P6/mmm CoSn(10-10) on Pnma NiSi(011)
functional: r2SCAN+rVV10
work of separation (WoS): 3.05 J/m²
shortest nearest-neighbor distance across the interface: 2.09 angstrom
CPD: -0.353 eV

P4/mmm TiAl(001) on Fm-3m CaSe(100)
functional: r2SCAN+rVV10
remark: this method failed a lab check: work of separation
work of separation (WoS): 1.33 J/m²

Im-3m V(110) on Fm-3m Rh(111), fit 4
functional: r2SCAN+rVV10
work of separation (WoS): 6.57 J/m²
shortest nearest-neighbor distance across the interface: 2.45 angstrom
CPD: -0.273 eV

Fm-3m Al(110) on P-6m2 InSe(0001)
functional: r2SCAN+rVV10
remark: this method failed a lab check: work of separation
work of separation (WoS): 0.327 J/m²

P-3m1 SiTe2(0001) on I-42d CdSnP2(101)
functional: r2SCAN+rVV10
remark: this method failed a lab check: work of separation
work of separation (WoS): 0.514 J/m²

P-31m Li2ZrF6(10-11) on P63/mmc MoTe2(0001)
functional: r2SCAN+rVV10
work of separation (WoS): 0.187 J/m²
shortest nearest-neighbor distance across the interface: 3.11 angstrom
dipole potential step across the interface: -0.0662 eV

I4/mmm Y2BiO2(001) on I4/mmm Li2CN2(213)
functional: r2SCAN+rVV10
remark: this method failed a lab check: work of separation
work of separation (WoS): 0.796 J/m²

I-42d ZnSnAs2(110) on Fm-3m Cs2PtCl6(110)
functional: r2SCAN+rVV10
work of separation (WoS): 0.229 J/m²
shortest nearest-neighbor distance across the interface: 2.45 angstrom
dipole potential step across the interface: -0.653 eV

Fm-3m TiN(100) on P63/mmc SrAgP(10-10)
functional: r2SCAN+rVV10
remark: this method failed a lab check: work of separation
work of separation (WoS): 0.690 J/m²

Pm-3m ErMg(110) on I222 Ag2BaSnS4(100)
functional: r2SCAN+rVV10
remark: this method failed a lab check: work of separation
work of separation (WoS): 2.44 J/m²

Im-3m V(100) on Pm-3m Ti3InN(100)
functional: r2SCAN+rVV10
work of separation (WoS): 5.28 J/m²
shortest nearest-neighbor distance across the interface: 2.02 angstrom
CPD: 0.208 eV

P4/mmm CoPt(001) on Fm-3m PbS(100)
functional: r2SCAN+rVV10
remark: this method failed a lab check: work of separation
work of separation (WoS): 1.94 J/m²